Relaxed structures from a DFT study of interstitial H in amorphous In-Sn oxide (In:Sn = 5:1)

They can include metastable forms and reference structures, such as a clean host or a free molecule. Learned potentials proposed many of the starting structures, and made any amorphous part.

A periodic cell (HIn50O95Sn10, charge +1), relaxed in r2SCAN:
156
Lattice="12.5885 0 0 0 12.5885 0 0 0 12.5885" pbc="T T T"
O 8.679 5.608 0.037
In 7.816 7.61 0.048
O 3.358 8.035 0.04
Sn 10.662 5.876 0.288
In 4.399 6.131 0.278
In 1.349 7.054 0.265
In 6.974 4.405 0.435
O 2.331 2.583 0.475
In 0.27 3.334 0.522
O 10.691 3.717 0.518
O 0.928 9.291 0.851
O 3.707 11.636 0.931
O 6.33 6.398 0.992
In 11.317 9.175 1.026
In 4.32 9.562 1.031
O 6.863 0.127 1.076
O 4.667 4.035 1.115
O 10.164 11.031 1.135
O 12.147 7.029 1.395
In 1.924 0.525 1.458
In 8.014 10.748 1.535
O 2.663 5.998 1.615
O 0.004 1.569 1.77
O 9.48 1.556 1.759
In 11.093 0.146 1.886
O 8.28 8.55 1.986
O 5.95 10.141 2.222
In 2.898 3.776 2.259
O 10.267 5.698 2.402
In 5.159 12.178 2.357
In 9.737 3.622 2.452
O 7.607 3.725 2.466
O 0.616 4.224 2.459
In 7.605 1.359 2.745
O 1.221 11.687 2.801
O 3.425 8.947 2.911
In 1.242 9.574 2.938
In 6.472 8.196 3.109
O 2.417 1.831 3.17
O 11.492 9.161 3.153
In 12.418 5.991 3.343
O 7.8 11.818 3.328
O 5.609 1.33 3.426
O 5.287 6.553 3.51
In 3.208 6.805 3.549
In 9.755 7.582 3.456
In 0.391 2.544 3.792
In 6.827 5.115 3.823
O 1.179 7.493 3.905
O 10.967 12.202 3.858
O 10.819 2.801 4.008
O 3.113 4.72 4.07
O 7.849 6.871 4.235
O 4.056 11.807 4.288
In 2.007 12.392 4.707
O 9.184 9.055 4.816
O 8.052 1.642 4.871
O 10.932 6.316 4.907
O 6.08 9.238 4.945
In 4.009 9.754 4.915
O 1.842 10.184 4.962
In 10.917 10.41 4.961
In 7.628 10.705 5.062
In 10.001 0.881 5.156
O 0.472 1.057 5.182
O 0.236 4.242 5.314
O 8.623 4.404 5.284
In 5.287 0.65 5.383
O 5.913 4.155 5.422
In 3.917 3.577 5.511
O 3.362 7.704 5.572
In 10.671 4.141 5.691
In 1.311 8.408 5.937
O 9.294 11.602 5.864
O 3.514 1.652 6.021
Sn 7.481 3.05 6.192
In 7.937 7.68 6.168
O 11.845 8.976 6.214
O 6.245 11.752 6.47
O 10.679 2.138 6.707
O 11.621 11.627 6.841
In 11.135 7.114 6.893
O 5.995 1.98 7.025
O 3.017 4.789 6.986
O 0.679 6.64 6.982
In 4.292 6.554 7.004
O 7.927 9.539 7.069
O 3.97 10.069 7.095
In 12.557 0.912 7.195
Sn 0.988 4.58 7.15
O 6.143 7.479 7.328
O 1.912 12.425 7.254
O 9.179 6.723 7.596
In 5.939 9.787 7.605
O 1.161 2.666 7.745
O 11.202 4.867 7.719
In 8.98 11.193 7.905
O 8.437 0.598 7.963
O 8.275 3.523 8.024
O 1.455 9.35 7.999
In 3.017 1.617 8.115
In 12.038 10.23 8.264
In 6.348 0.317 8.388
Sn 2.693 10.968 8.372
O 5.204 5.169 8.487
In 9.793 1.885 8.662
O 3.133 7.052 8.79
O 11.613 8.157 8.821
Sn 9.421 5.13 8.921
O 4.149 12.481 8.883
In 0.998 7.384 8.997
O 11.603 0.911 9.116
O 7.113 11.02 9.071
O 1.205 5.165 9.182
In 6.431 3.682 9.435
In 6.463 6.975 9.435
O 10.126 10.413 9.428
O 5.461 8.978 9.531
O 3.638 3.154 9.711
Sn 3.485 5.19 9.657
O 0.628 11.357 9.705
O 7.684 5.36 9.833
O 6.427 1.695 9.911
O 2.116 1.128 10.073
O 10.128 3.406 10.066
In 12.112 4.399 10.223
H 2.144 2.069 10.326
O 10.608 6.057 10.311
In 10.198 8.317 10.377
O 3.035 10.389 10.403
O 7.985 8.189 10.472
In 3.709 8.351 10.553
Sn 0.203 0.624 10.707
O 4.823 6.571 10.752
Sn 6.744 10.015 10.805
O 1.417 8.052 10.909
O 8.705 0.486 11.104
O 0.174 2.638 11.14
In 3.699 12.294 11.249
O 5.663 4.125 11.336
O 5.756 11.718 11.285
In 9.996 11.399 11.441
In 1.021 10.161 11.475
O 2.909 4.986 11.594
O 11.503 9.829 11.554
Sn 6.749 0.884 11.756
Sn 3.965 3.19 11.921
O 11.24 0.466 12.042
O 4.688 1.358 12.109
In 9.716 2.123 12.055
O 12.561 5.327 12.108
O 8.278 10.339 12.056
O 1.466 12.249 12.116
O 5.924 8.909 12.283
O 7.695 2.574 12.4
O 10.061 7.822 12.48

A periodic cell (HIn50O95Sn10, charge +1), relaxed in HSE06:
156
Lattice="12.5885 0 0 0 12.5885 0 0 0 12.5885" pbc="T T T"
O 8.695 5.602 0.016
O 3.367 8.054 0.036
In 7.824 7.597 0.057
Sn 10.654 5.862 0.349
In 4.389 6.132 0.27
In 1.344 7.065 0.272
In 6.981 4.402 0.409
O 2.309 2.597 0.452
In 0.242 3.315 0.527
O 10.668 3.691 0.544
O 0.904 9.272 0.849
O 6.33 6.359 0.913
O 3.708 11.626 0.936
In 11.302 9.166 1.033
In 4.337 9.562 1.04
O 6.834 0.133 1.098
O 4.636 4.031 1.091
O 10.167 11.033 1.143
In 1.895 0.52 1.435
O 12.159 7.002 1.417
In 8.006 10.743 1.539
O 2.663 6.022 1.607
O 9.462 1.544 1.778
O 12.572 1.542 1.765
In 11.064 0.139 1.916
O 8.269 8.537 1.993
In 2.888 3.771 2.24
O 5.948 10.163 2.243
O 10.246 5.691 2.414
In 5.129 12.181 2.362
In 9.712 3.611 2.476
O 7.597 3.746 2.456
O 0.624 4.214 2.454
In 7.609 1.312 2.769
O 1.223 11.648 2.763
O 3.43 8.951 2.912
In 1.252 9.54 2.924
O 2.406 1.82 3.118
In 6.496 8.241 3.15
O 11.461 9.134 3.147
In 12.438 5.987 3.341
O 7.875 11.788 3.336
O 5.312 6.589 3.441
O 5.635 1.27 3.47
In 3.231 6.805 3.541
In 9.758 7.579 3.488
In 0.404 2.538 3.784
In 6.827 5.14 3.799
O 1.201 7.486 3.901
O 10.989 12.185 3.883
O 10.849 2.801 3.986
O 3.178 4.717 4.032
O 7.841 6.883 4.27
O 4.024 11.811 4.314
In 1.966 12.334 4.646
O 9.173 9.058 4.834
O 8.108 1.648 4.856
O 10.964 6.32 4.884
In 4.006 9.753 4.92
O 1.839 10.162 4.944
O 6.079 9.273 4.954
In 10.91 10.393 4.977
In 7.636 10.729 5.09
In 10.015 0.854 5.165
O 0.528 1.057 5.172
O 8.658 4.384 5.233
O 0.258 4.241 5.312
In 5.244 0.648 5.42
O 5.943 4.155 5.391
In 3.939 3.632 5.533
O 3.372 7.707 5.572
In 10.694 4.134 5.66
In 1.31 8.402 5.934
O 9.309 11.594 5.912
O 3.555 1.726 6.073
Sn 7.506 3.059 6.15
In 7.922 7.701 6.191
O 11.851 8.957 6.194
O 6.245 11.767 6.484
O 10.707 2.121 6.675
O 11.682 11.608 6.815
In 11.146 7.107 6.879
O 6.063 1.971 6.998
O 3 4.84 6.961
O 0.682 6.649 6.99
In 4.267 6.596 7.049
O 7.902 9.553 7.083
O 3.98 10.069 7.1
In 12.586 0.904 7.175
Sn 0.983 4.588 7.154
O 1.926 12.43 7.289
O 6.13 7.487 7.361
O 9.192 6.726 7.551
In 5.933 9.809 7.64
O 1.171 2.675 7.72
O 11.193 4.871 7.653
In 8.961 11.18 7.944
O 8.476 0.581 8.043
O 8.295 3.53 7.977
O 1.46 9.364 7.998
In 3.001 1.617 8.128
In 12.043 10.242 8.27
In 6.378 0.342 8.393
Sn 2.709 10.967 8.368
O 5.174 5.151 8.491
In 9.839 1.91 8.619
O 3.111 7.048 8.818
O 11.618 8.185 8.814
Sn 9.427 5.132 8.869
O 4.153 12.487 8.885
In 0.981 7.389 9.005
O 11.635 0.935 9.085
O 7.094 11.025 9.094
O 1.164 5.171 9.179
In 6.446 3.691 9.429
O 10.124 10.411 9.44
In 6.462 6.99 9.46
O 5.457 8.99 9.562
O 3.578 3.165 9.735
Sn 3.491 5.195 9.675
O 0.579 11.353 9.74
O 7.684 5.368 9.764
O 6.432 1.709 9.916
O 10.129 3.424 10.02
O 2.1 1.125 10.078
In 12.088 4.409 10.242
O 10.608 6.074 10.219
H 2.151 2.063 10.324
In 10.21 8.297 10.383
O 3.018 10.396 10.384
O 7.986 8.191 10.494
In 3.694 8.358 10.559
Sn 0.19 0.629 10.697
O 4.818 6.585 10.742
Sn 6.74 10.021 10.833
O 1.408 8.055 10.917
O 0.138 2.637 11.148
O 8.676 0.461 11.182
In 3.697 12.291 11.237
O 5.649 4.117 11.317
O 5.75 11.72 11.303
In 0.994 10.163 11.479
In 9.989 11.388 11.455
O 2.912 5.009 11.593
O 11.482 9.812 11.571
Sn 6.73 0.887 11.77
Sn 3.95 3.195 11.911
O 11.225 0.459 12.007
O 4.669 1.363 12.081
In 9.697 2.098 12.082
O 12.505 5.32 12.12
O 8.274 10.339 12.073
O 1.463 12.247 12.108
O 5.944 8.922 12.315
O 7.684 2.572 12.397
O 10.079 7.795 12.489

A periodic cell (HIn50O95Sn10, charge -1), relaxed in r2SCAN:
156
Lattice="12.5885 0 0 0 12.5885 0 0 0 12.5885" pbc="T T T"
O 8.627 5.594 0.023
In 7.776 7.596 0.019
O 3.347 8.008 0.026
Sn 10.624 5.86 0.18
In 1.338 7.041 0.226
In 4.38 6.092 0.258
In 6.932 4.383 0.435
O 2.318 2.565 0.497
In 0.251 3.328 0.539
O 10.67 3.716 0.477
O 0.916 9.278 0.847
O 3.692 11.627 0.929
O 6.294 6.42 1.009
In 11.296 9.154 0.995
In 4.287 9.553 1.011
O 6.846 0.11 1.065
O 4.647 4.016 1.097
O 10.153 11.023 1.109
O 12.116 7.023 1.317
In 1.899 0.519 1.496
In 7.999 10.738 1.504
O 2.632 5.979 1.598
O 9.457 1.554 1.749
In 11.07 0.158 1.824
O 12.577 1.573 1.798
O 8.25 8.539 1.956
In 2.899 3.756 2.248
O 5.931 10.116 2.189
O 10.238 5.701 2.338
In 9.706 3.622 2.392
In 5.152 12.149 2.357
O 7.575 3.721 2.453
O 0.578 4.228 2.47
In 7.593 1.347 2.742
O 1.249 11.677 2.849
O 3.404 8.915 2.89
In 1.225 9.567 2.928
In 6.428 8.161 3.065
O 11.47 9.144 3.122
O 2.394 1.85 3.202
In 12.353 6.017 3.261
O 7.764 11.802 3.292
O 5.6 1.295 3.428
In 9.707 7.574 3.418
O 5.252 6.523 3.534
In 3.168 6.767 3.534
In 0.387 2.562 3.836
In 6.802 5.091 3.849
O 10.936 12.184 3.797
O 1.138 7.469 3.872
O 10.796 2.831 3.966
O 3.079 4.689 4.064
O 7.813 6.875 4.22
O 4.033 11.765 4.283
O 10.901 6.353 4.849
O 9.154 9.064 4.769
In 1.989 12.352 4.791
O 8.076 1.65 4.855
O 6.057 9.222 4.892
In 3.973 9.71 4.905
In 10.881 10.405 4.92
O 1.797 10.12 4.96
In 7.598 10.708 5.029
In 10.042 0.896 5.127
O 0.384 0.997 5.156
O 8.534 4.418 5.24
In 5.241 0.626 5.389
O 5.845 4.084 5.393
O 0.202 4.186 5.404
In 3.833 3.519 5.523
O 3.298 7.676 5.537
In 10.614 4.181 5.613
O 9.275 11.627 5.795
In 1.238 8.335 5.919
O 3.501 1.586 6.044
In 7.89 7.726 6.144
Sn 7.445 3.036 6.181
O 11.785 8.971 6.203
O 6.256 11.75 6.435
O 10.692 2.168 6.674
In 11.012 7.133 6.91
O 11.526 11.641 6.894
O 5.988 1.947 7.02
O 3.008 4.819 6.951
O 0.585 6.576 7.019
In 4.265 6.578 6.976
O 7.903 9.608 7.003
O 3.956 10.011 7.068
In 0.012 0.901 7.201
Sn 1.008 4.498 7.241
O 1.884 12.319 7.171
O 6.096 7.537 7.283
O 10.734 5.076 7.5
O 1.378 2.548 7.612
In 5.928 9.841 7.597
O 9.008 6.98 7.773
In 9.033 11.215 7.846
O 8.487 0.615 7.961
O 8.174 3.539 8.018
O 1.435 9.331 7.961
In 3.092 1.579 8.275
In 12.035 10.212 8.261
In 6.397 0.317 8.375
H 12.196 3.832 8.431
O 5.209 5.23 8.449
Sn 2.7 10.948 8.352
In 9.845 1.932 8.618
O 4.246 12.396 8.721
O 3.183 7.147 8.765
O 11.613 8.144 8.828
Sn 9.313 5.173 8.928
In 1.026 7.39 8.974
O 11.688 0.989 9.113
O 7.158 11.028 9.058
O 1.413 5.225 9.241
In 6.345 3.674 9.425
In 6.461 7.003 9.37
O 10.106 10.399 9.41
O 5.473 9.005 9.509
Sn 3.501 5.237 9.649
O 3.798 3.193 9.666
O 0.592 11.318 9.7
O 6.41 1.684 9.91
O 7.607 5.36 9.874
O 2.275 0.916 10.121
O 10.03 3.402 10.075
In 12.168 4.353 10.184
O 10.575 6.033 10.328
In 10.154 8.312 10.334
O 3.03 10.384 10.38
O 7.952 8.191 10.474
In 3.729 8.371 10.547
Sn 0.343 0.665 10.689
O 4.832 6.582 10.741
Sn 6.738 10.04 10.788
O 1.407 8.058 10.898
O 8.677 0.458 11.108
O 0.171 2.629 11.186
O 5.722 11.728 11.254
In 3.653 12.312 11.255
O 5.638 4.118 11.355
In 10.013 11.408 11.41
O 11.477 9.801 11.539
In 0.993 10.158 11.464
O 2.921 4.966 11.59
Sn 6.732 0.885 11.755
Sn 3.911 3.148 11.861
O 11.25 0.48 11.984
In 9.714 2.129 11.961
O 8.274 10.344 12.033
O 4.696 1.357 12.147
O 12.557 5.307 12.065
O 5.885 8.93 12.248
O 1.379 12.195 12.201
O 7.696 2.562 12.402
O 10.014 7.813 12.448

A periodic cell (HIn50O95Sn10, charge -1), relaxed in HSE06:
156
Lattice="12.5885 0 0 0 12.5885 0 0 0 12.5885" pbc="T T T"
In 7.789 7.581 0.026
O 3.357 8.039 0.016
Sn 10.622 5.841 0.222
In 4.375 6.101 0.246
In 1.34 7.054 0.224
In 6.938 4.379 0.413
O 2.293 2.581 0.465
In 0.223 3.3 0.528
O 10.65 3.684 0.489
O 0.892 9.272 0.844
O 6.301 6.375 0.926
O 3.688 11.613 0.944
In 11.279 9.144 1
In 4.313 9.552 1.023
O 6.808 0.113 1.095
O 4.617 4.016 1.072
O 10.157 11.03 1.114
O 12.132 7.005 1.315
In 1.859 0.516 1.496
In 7.99 10.738 1.508
O 2.637 6.013 1.586
O 9.431 1.545 1.781
O 12.548 1.545 1.787
In 11.026 0.159 1.862
O 8.242 8.529 1.965
In 2.879 3.764 2.217
O 5.928 10.143 2.222
O 10.233 5.697 2.336
In 9.689 3.61 2.403
O 7.57 3.746 2.444
In 5.112 12.155 2.373
O 0.58 4.225 2.453
In 7.595 1.298 2.774
O 1.253 11.641 2.836
O 3.415 8.92 2.892
In 1.242 9.536 2.91
O 2.381 1.866 3.14
In 6.462 8.209 3.113
O 11.432 9.108 3.113
In 12.367 6.02 3.239
O 7.855 11.772 3.304
O 5.624 1.231 3.486
O 5.288 6.558 3.463
In 3.199 6.77 3.523
In 9.718 7.58 3.452
In 0.403 2.564 3.825
In 6.821 5.116 3.832
O 10.954 12.166 3.829
O 10.828 2.837 3.944
O 1.159 7.459 3.859
O 3.139 4.694 4.02
O 7.819 6.891 4.259
O 3.99 11.766 4.323
O 8.127 1.653 4.849
O 10.934 6.345 4.825
O 9.149 9.072 4.796
In 1.929 12.26 4.786
O 6.062 9.253 4.911
In 3.978 9.703 4.91
O 1.797 10.078 4.944
In 10.882 10.391 4.951
In 10.052 0.869 5.14
O 0.438 1.01 5.144
In 7.615 10.735 5.061
O 8.566 4.397 5.192
In 5.187 0.616 5.441
O 5.882 4.104 5.374
O 0.224 4.171 5.416
In 3.869 3.577 5.522
O 3.314 7.67 5.533
In 10.64 4.172 5.585
In 1.239 8.314 5.913
O 9.299 11.617 5.865
O 3.535 1.679 6.099
Sn 7.469 3.046 6.147
In 7.88 7.746 6.173
O 11.795 8.934 6.182
O 6.261 11.758 6.445
O 10.71 2.152 6.646
O 11.636 11.61 6.828
O 2.999 4.858 6.918
In 11.027 7.117 6.902
O 6.051 1.942 6.994
O 0.591 6.578 7.027
In 4.249 6.612 7.019
O 7.876 9.617 7.027
O 3.969 9.997 7.069
In 0.045 0.899 7.178
Sn 1.021 4.5 7.245
O 1.907 12.31 7.153
O 6.092 7.535 7.321
O 10.719 5.065 7.455
O 1.37 2.559 7.634
In 5.922 9.859 7.631
O 9.036 6.982 7.736
In 8.988 11.198 7.901
O 8.513 0.599 8.04
O 8.186 3.546 7.983
O 1.441 9.352 7.96
In 3.084 1.597 8.289
In 12.04 10.224 8.258
Sn 2.73 10.959 8.332
In 6.411 0.345 8.382
H 12.184 3.881 8.422
O 5.171 5.214 8.466
In 9.883 1.947 8.58
O 4.261 12.416 8.663
O 3.169 7.16 8.783
O 11.621 8.166 8.823
Sn 9.317 5.174 8.887
In 1.02 7.405 8.973
O 11.712 1 9.069
O 7.126 11.037 9.086
O 1.418 5.239 9.236
In 6.357 3.685 9.424
In 6.447 7.015 9.404
O 10.105 10.398 9.416
O 5.468 9.019 9.544
O 3.738 3.199 9.697
Sn 3.489 5.243 9.666
O 0.514 11.313 9.745
O 7.606 5.37 9.812
O 6.407 1.699 9.919
O 2.257 0.849 10.085
O 10.019 3.387 10.057
In 12.156 4.352 10.181
O 10.568 6.035 10.254
In 10.164 8.292 10.337
O 3.012 10.402 10.345
O 7.953 8.194 10.492
In 3.705 8.388 10.542
Sn 0.326 0.659 10.668
O 4.814 6.602 10.733
Sn 6.728 10.048 10.82
O 1.397 8.066 10.903
O 8.64 0.434 11.178
O 0.162 2.622 11.17
O 5.63 4.117 11.339
O 5.696 11.729 11.272
In 3.623 12.309 11.281
In 10.005 11.402 11.423
In 0.958 10.163 11.467
O 2.922 4.993 11.595
O 11.449 9.784 11.557
Sn 6.705 0.885 11.773
O 11.23 0.484 11.931
In 9.69 2.123 11.939
Sn 3.9 3.161 11.858
O 8.267 10.35 12.049
O 4.671 1.363 12.125
O 12.506 5.292 12.061
O 1.382 12.201 12.199
O 5.917 8.942 12.292
O 7.682 2.556 12.402
O 10.027 7.784 12.452
O 8.646 5.581 12.587

A periodic cell (HIn50O95Sn10, charge +1), relaxed in r2SCAN:
156
Lattice="12.5885 0 0 0 12.5885 0 0 0 12.5885" pbc="T T T"
O 8.672 5.591 0.046
In 7.806 7.601 0.043
O 3.36 8.045 0.041
Sn 10.644 5.878 0.309
In 4.385 6.119 0.263
In 1.347 7.054 0.269
O 2.285 2.6 0.44
In 6.947 4.396 0.433
In 0.263 3.375 0.538
O 10.712 3.704 0.504
O 0.908 9.247 0.853
O 3.674 11.652 0.935
O 6.317 6.388 0.975
In 11.296 9.182 1.02
In 4.323 9.584 1.024
O 6.841 0.138 1.094
O 4.646 4.019 1.084
O 10.185 11.072 1.101
In 1.902 0.502 1.443
O 12.139 6.996 1.393
In 8.006 10.764 1.517
O 2.66 5.989 1.605
O -0.001 1.592 1.746
O 9.476 1.559 1.746
In 11.102 0.162 1.894
O 8.269 8.561 1.973
O 5.941 10.18 2.231
In 2.918 3.755 2.258
O 10.251 5.684 2.411
In 5.112 12.212 2.356
In 9.725 3.611 2.454
O 7.594 3.72 2.467
O 0.628 4.237 2.467
In 7.608 1.339 2.767
O 1.172 11.678 2.798
O 3.423 8.948 2.901
In 1.242 9.564 2.922
O 2.42 1.817 3.136
In 6.466 8.216 3.099
O 11.457 9.142 3.139
In 12.405 5.991 3.349
O 7.891 11.815 3.316
O 5.618 1.307 3.477
O 5.285 6.566 3.492
In 3.206 6.792 3.538
In 9.744 7.586 3.454
In 0.407 2.555 3.784
In 6.819 5.124 3.813
O 1.175 7.49 3.887
O 10.988 12.205 3.859
O 10.836 2.807 3.998
O 3.14 4.701 4.072
O 7.84 6.879 4.223
O 4.011 11.815 4.302
In 1.956 12.348 4.718
O 9.167 9.063 4.81
O 8.101 1.663 4.859
O 10.929 6.319 4.909
O 6.082 9.249 4.933
In 4.005 9.75 4.905
O 1.825 10.166 4.945
In 10.898 10.41 4.947
In 7.62 10.731 5.054
In 10.027 0.879 5.163
O 0.476 1.075 5.173
O 0.24 4.248 5.317
O 8.639 4.419 5.289
In 5.205 0.653 5.433
O 5.928 4.17 5.425
O 3.354 7.702 5.548
In 3.933 3.589 5.558
In 10.68 4.143 5.689
In 1.299 8.395 5.916
O 9.293 11.611 5.868
O 3.496 1.694 6.125
Sn 7.498 3.055 6.181
In 7.919 7.709 6.15
O 11.827 8.974 6.2
O 6.247 11.765 6.458
O 10.697 2.152 6.707
O 11.634 11.64 6.805
In 11.119 7.115 6.898
O 6.025 1.996 7.022
O 3.02 4.83 6.997
O 0.665 6.64 6.968
In 4.297 6.591 6.995
Sn 1.004 4.589 7.146
O 7.92 9.56 7.066
O 3.968 10.05 7.078
In 12.576 0.924 7.184
O 1.9 12.414 7.244
O 6.14 7.512 7.324
O 9.152 6.735 7.577
In 5.935 9.819 7.613
O 11.184 4.881 7.747
O 1.14 2.688 7.776
In 8.975 11.203 7.907
O 8.462 0.614 7.986
O 8.286 3.522 8.029
O 1.457 9.343 7.956
In 12.026 10.216 8.212
In 2.968 1.625 8.264
In 6.36 0.335 8.383
Sn 2.699 10.968 8.358
O 5.216 5.205 8.468
In 9.835 1.896 8.665
O 3.143 7.082 8.783
O 11.61 8.155 8.815
O 4.201 12.451 8.813
Sn 9.371 5.143 8.894
In 1.015 7.417 8.971
O 11.657 0.925 9.108
O 7.118 11.038 9.078
O 1.202 5.194 9.174
In 6.395 3.68 9.424
In 6.462 6.992 9.425
O 10.132 10.426 9.42
O 5.47 8.991 9.536
Sn 3.5 5.221 9.644
O 3.68 3.191 9.687
O 0.601 11.263 9.681
O 7.656 5.357 9.836
O 6.407 1.698 9.92
O 10.166 3.412 10.083
O 2.194 0.987 10.151
In 12.044 4.538 10.152
O 10.536 6.097 10.288
In 10.188 8.345 10.376
O 3.029 10.385 10.382
O 7.981 8.197 10.475
Sn 0.3 0.521 10.642
In 3.717 8.368 10.557
H 1.295 2.788 10.742
O 4.819 6.582 10.749
Sn 6.746 10.034 10.812
O 1.413 8.03 10.908
O 0.355 2.728 10.997
O 8.685 0.48 11.126
In 3.671 12.335 11.181
O 5.638 4.133 11.328
O 5.729 11.72 11.296
In 10.021 11.436 11.433
In 1.014 10.115 11.473
O 2.885 4.986 11.567
O 11.485 9.822 11.553
Sn 6.724 0.885 11.768
O 11.28 0.566 11.94
Sn 3.933 3.171 11.871
O 8.293 10.359 12.046
O 4.68 1.36 12.137
In 9.688 2.124 12.052
O 12.53 5.321 12.078
O 1.358 12.153 12.176
O 5.935 8.924 12.295
O 7.677 2.579 12.393
O 10.051 7.817 12.487

A periodic cell (HIn50O95Sn10, charge +1), relaxed in HSE06:
156
Lattice="12.5885 0 0 0 12.5885 0 0 0 12.5885" pbc="T T T"
O 8.688 5.589 0.025
O 3.368 8.071 0.035
In 7.818 7.594 0.051
In 4.378 6.129 0.26
In 1.346 7.066 0.274
O 2.262 2.62 0.414
In 6.953 4.399 0.406
Sn 10.639 5.864 0.363
In 0.234 3.35 0.541
O 10.689 3.673 0.527
O 6.32 6.359 0.899
O 0.884 9.234 0.856
In 11.28 9.177 1.029
In 4.335 9.593 1.032
O 3.673 11.651 0.958
O 6.81 0.148 1.118
O 4.618 4.021 1.06
O 10.186 11.08 1.111
In 1.878 0.485 1.426
O 12.156 6.966 1.41
In 7.995 10.762 1.522
O 2.663 6.02 1.6
O 12.567 1.557 1.736
O 9.453 1.55 1.769
In 11.066 0.16 1.934
O 8.259 8.551 1.979
In 2.905 3.755 2.234
O 5.938 10.196 2.249
O 10.233 5.677 2.419
In 5.089 12.211 2.376
In 9.701 3.603 2.477
O 7.585 3.746 2.457
O 0.633 4.226 2.459
In 7.606 1.298 2.791
O 1.181 11.64 2.778
O 3.433 8.954 2.903
In 1.265 9.534 2.909
O 2.408 1.818 3.078
In 6.488 8.256 3.132
O 11.416 9.111 3.133
In 12.427 5.989 3.344
O 7.934 11.787 3.327
O 5.31 6.598 3.423
O 5.638 1.254 3.522
In 3.231 6.794 3.534
In 9.746 7.582 3.486
In 0.42 2.547 3.772
In 6.818 5.147 3.792
O 1.197 7.484 3.883
O 11 12.187 3.888
O 10.865 2.806 3.975
O 3.201 4.699 4.032
O 7.833 6.889 4.255
O 3.987 11.816 4.337
In 1.923 12.288 4.681
O 8.146 1.667 4.847
O 9.155 9.066 4.83
O 10.96 6.322 4.885
O 6.082 9.277 4.942
In 4.006 9.747 4.915
O 1.828 10.138 4.933
In 10.89 10.391 4.964
In 7.626 10.75 5.083
In 10.033 0.851 5.179
O 0.534 1.075 5.159
O 8.672 4.396 5.24
O 0.261 4.245 5.316
O 5.954 4.167 5.395
In 5.175 0.651 5.472
O 3.368 7.701 5.55
In 3.951 3.636 5.565
In 10.704 4.134 5.658
In 1.299 8.385 5.914
O 9.304 11.601 5.916
Sn 7.52 3.065 6.143
O 3.543 1.762 6.178
In 7.902 7.728 6.171
O 11.833 8.955 6.185
O 6.249 11.776 6.476
O 10.723 2.134 6.675
O 11.696 11.618 6.773
In 11.13 7.106 6.883
O 6.092 1.983 6.999
O 3.007 4.873 6.962
O 0.669 6.647 6.974
In 4.273 6.623 7.039
Sn 1.004 4.596 7.148
O 7.893 9.572 7.083
O 3.978 10.049 7.087
In 0.02 0.915 7.158
O 1.922 12.417 7.261
O 6.127 7.513 7.356
O 9.163 6.739 7.531
In 5.928 9.841 7.649
O 1.152 2.696 7.746
O 11.167 4.883 7.678
In 8.954 11.188 7.947
O 8.308 3.529 7.984
O 1.465 9.351 7.953
O 8.501 0.597 8.069
In 12.031 10.222 8.209
In 2.954 1.633 8.274
In 6.389 0.359 8.391
Sn 2.71 10.97 8.351
O 5.189 5.182 8.476
In 9.885 1.917 8.624
Sn 9.379 5.146 8.838
O 3.123 7.072 8.814
O 11.615 8.178 8.807
O 4.21 12.461 8.81
In 1 7.421 8.978
O 11.693 0.942 9.069
O 7.1 11.044 9.103
O 1.155 5.202 9.167
In 6.42 3.69 9.424
In 6.466 7.008 9.449
O 10.13 10.421 9.43
O 5.47 9.004 9.566
O 3.6 3.206 9.721
Sn 3.52 5.23 9.674
O 0.558 11.249 9.705
O 7.662 5.367 9.769
O 6.414 1.713 9.926
O 10.169 3.425 10.04
O 2.178 0.956 10.134
In 12.023 4.545 10.169
O 10.537 6.111 10.197
In 10.2 8.329 10.38
O 3.016 10.394 10.358
O 7.983 8.2 10.498
Sn 0.289 0.513 10.624
In 3.706 8.379 10.561
O 4.822 6.602 10.742
H 1.276 2.791 10.754
Sn 6.742 10.042 10.84
O 1.402 8.037 10.916
O 0.339 2.724 10.999
In 3.677 12.344 11.14
O 8.651 0.455 11.209
O 5.622 4.13 11.306
O 5.723 11.725 11.312
In 10.012 11.426 11.448
In 0.987 10.118 11.478
O 2.891 5.024 11.575
O 11.463 9.812 11.572
Sn 6.703 0.892 11.785
O 11.258 0.564 11.882
Sn 3.916 3.181 11.867
O 4.66 1.369 12.102
In 9.668 2.102 12.072
O 12.474 5.304 12.09
O 8.288 10.357 12.066
O 1.343 12.149 12.168
O 5.949 8.942 12.324
O 7.665 2.582 12.388
O 10.072 7.792 12.494
